Formula  Symmetry  Case  Method  B_0 [GPa]
W₃Cr  Immm  -  SevenNet-0 (machine-learned potential)  293
FrCdAs  P-6m2  -  DFT-HSE06  26
ZrNbMo2SiGe  P21  2 + 2 superlattice  PET-MAD-S 1.6 (machine-learned potential)  166
Cu3Ag3Al2  P21/m  2 + 2 superlattice  EAM (force field)  111